Crystal  Space group  Case  Functional  Remark  Result
GaAs  F-43m, #216  ordered alloy formed by replacing 1 out of every 8 As atoms with Se, electrically neutral F-43m cell of Ga<sub>8</sub>As<sub>7</sub>Se, tensile test along [111], fully relaxed apart from the imposed strain  r2SCAN  -  transverse strain ε_[1-10] under an applied tensile strain of 1% -0.3 %; transverse strain ε_[1-10] under an applied tensile strain of 2.5% -0.6 %; transverse strain ε_[1-10] under an applied tensile strain of 5% -1.1 %; transverse strain ε_[1-10] under an applied tensile strain of 7.5% -1.5 %; transverse strain ε_[1-10] under an applied tensile strain of 10% -1.8 %; transverse strain ε_[1-10] under an applied tensile strain of 12.5% -2.0 %
CuAl<sub>2</sub>  I4/mcm, #140  C16 crystal, stretched in the [100] direction, cell otherwise free to relax  r2SCAN  -  transverse strain ε_[010] under an applied tensile strain of 1% -0.3 %; transverse strain ε_[010] under an applied tensile strain of 2.5% -0.7 %; transverse strain ε_[010] under an applied tensile strain of 5% -1.6 %; transverse strain ε_[010] under an applied tensile strain of 7.5% -2.5 %; transverse strain ε_[010] under an applied tensile strain of 8.1% -2.9 %; transverse strain ε_[010] under an applied tensile strain of 8.8% -3.4 %
TiN  Fm-3m, #225  ordered alloy formed by replacing 1 out of every 8 Ti atoms with Ta, neutral Ti7TaN8 cell of symmetry Fm-3m, in tension along [100], other stresses relaxed  r2SCAN  -  transverse strain ε_[010] under an applied tensile strain of 1% -0.2 %; transverse strain ε_[010] under an applied tensile strain of 2.5% -0.4 %; transverse strain ε_[010] under an applied tensile strain of 5% -0.8 %; transverse strain ε_[010] under an applied tensile strain of 7.5% -1.1 %; transverse strain ε_[010] under an applied tensile strain of 10% -1.5 %; transverse strain ε_[010] under an applied tensile strain of 12.5% -1.8 %
Sb<sub>2</sub>Te<sub>3</sub>  R-3m, #166  tetradymite structure, stretched along [2-1-10] under uniaxial stress  r²SCAN+rVV10  -  transverse strain ε_[01-10] under an applied tensile strain of 1% -0.2 %; transverse strain ε_[01-10] under an applied tensile strain of 2.5% -0.6 %; transverse strain ε_[01-10] under an applied tensile strain of 5% -1.3 %
GaN  P6<sub>3</sub>mc, #186  ordered alloy formed by replacing 1 out of every 8 Ga atoms with B, wurtzite phase, neutral Ga<sub>7</sub>BN<sub>8</sub> cell with P3m1 symmetry, under uniaxial tensile stress in the [0001] direction  r2SCAN  -  transverse strain ε<sub>⊥</sub> orthogonal to [2-1-10] and the load under an applied tensile strain of 8.4% -1.2 %; transverse strain ε<sub>⊥</sub> orthogonal to [2-1-10] and the load under an applied tensile strain of 8.8% -1.2 %; transverse strain ε<sub>⊥</sub> orthogonal to [2-1-10] and the load under an applied tensile strain of 10% -1.3 %
Ge  Fd-3m, #227  ordered alloy formed by replacing 1 out of every 16 Ge atoms with P, electrically neutral R3m cell of Ge<sub>15</sub>P, tensile test along [111], fully relaxed apart from the imposed strain  r2SCAN  -  transverse strain ε_[1-10] under an applied tensile strain of 15% -1.9 %; transverse strain ε_[1-10] under an applied tensile strain of 17.5% -2.1 %; transverse strain ε_[1-10] under an applied tensile strain of 20% -2.2 %
Mo  Im-3m, #229  ordered alloy formed by replacing 1 out of every 16 Mo atoms with Pd, uncharged Mo<sub>15</sub>Pd ordered cell, symmetry Pm-3m, pulled along [100] under uniaxial stress  r2SCAN  -  transverse strain ε<sub>⊥</sub> orthogonal to [010] and the load under an applied tensile strain of 12.5% -3.8 %; transverse strain ε<sub>⊥</sub> orthogonal to [010] and the load under an applied tensile strain of 15% -4.8 %
Ru  P6<sub>3</sub>/mmc, #194  ordered alloy formed by replacing 1 out of every 16 Ru atoms with Mg, electrically neutral P-6m2 cell of Ru<sub>15</sub>Mg, tensile test along [0001], fully relaxed apart from the imposed strain  r2SCAN  run without spin, though a magnetic state lies lower at the highest stress  transverse strain ε_[2-1-10] under an applied tensile strain of 1% -0.2 %; transverse strain ε_[2-1-10] under an applied tensile strain of 2.5% -0.6 %; transverse strain ε_[2-1-10] under an applied tensile strain of 5% -1.1 %; transverse strain ε_[2-1-10] under an applied tensile strain of 7.5% -1.5 %; transverse strain ε_[2-1-10] under an applied tensile strain of 10% -1.9 %; transverse strain ε_[2-1-10] under an applied tensile strain of 12.5% -2.4 %
W  Im-3m, #229  ordered alloy formed by replacing 1 out of every 16 W atoms with V, uncharged W<sub>15</sub>V ordered cell, symmetry Pm-3m, pulled along [100] under uniaxial stress  r2SCAN  -  transverse strain ε<sub>⊥</sub> orthogonal to [010] and the load under an applied tensile strain of 15% -4.3 %; transverse strain ε<sub>⊥</sub> orthogonal to [010] and the load under an applied tensile strain of 17.5% -5.2 %; transverse strain ε<sub>⊥</sub> orthogonal to [010] and the load under an applied tensile strain of 18.8% -5.6 %; transverse strain ε<sub>⊥</sub> orthogonal to [010] and the load under an applied tensile strain of 20% -6.1 %
WC  P-6m2  WC-type structure, under a constant hydrostatic pressure of 8 GPa, in tension along [2-1-10], other stresses relaxed, stress and strain counted from the hydrostatic state  r2SCAN  -  transverse strain ε_[0001] under an applied tensile strain of 1% -0.1 %; transverse strain ε_[0001] under an applied tensile strain of 2.5% -0.3 %; transverse strain ε_[0001] under an applied tensile strain of 5% -0.6 %; transverse strain ε_[0001] under an applied tensile strain of 7.5% -0.9 %; transverse strain ε_[0001] under an applied tensile strain of 10% -1.2 %; transverse strain ε_[0001] under an applied tensile strain of 12.5% -1.5 %
InAs  F-43m, #216  relaxed [111] tensile loading at a fixed hydrostatic pressure of 4 GPa, with the pressurized crystal as the stress and strain reference  r2SCAN  -  transverse strain ε_[1-10] under an applied tensile strain of 25% -3.2 %